{"formula": "Tl2MgSiSe4", "sg": "I-42m, #121", "case": "(001) biaxial strain, ε = +2%", "xc": "WC", "theoretical band gap [eV]": 0.60}
{"formula": "Ti2N", "sg": "P-3m1, #164", "case": "using the Hf2N cell parameters", "xc": "BEEF-vdW", "remark": "doubtful: a control may not isolate what it is meant to, or may not be quite as described", "ρλ product along [001] [10⁻¹⁶ Ω m²]": 11.68}